[HSE] vacant O site near the boundary between HfO2 and GaN(0001), amorphous HfO2 on GaN(0001) (Ga face), interface no. 1, 0.8 Å from the interface into the HfO2 (remark: one site in one model; one charge is only metastable; this method missed its lab check): -1/-2 CTL relative to the GaN VBM = 4.24 eV
[HISS] N_O substitutional defect near the Al2SiO5/GaN(0001) interface, 0.8 Å into amorphous Al2SiO5 from interface 1, Ga face (0001) of GaN against Al2SiO5, site bonded to 2 Al + 1 Ga (remark: one site in one model; the same calculation in HSE06 missed its lab check): 0/-1 CTL relative to the GaN VBM = 2.65 eV